[MS2] CaAg2 in P6/mmm, #191: theoretical band gap = 0.00 eV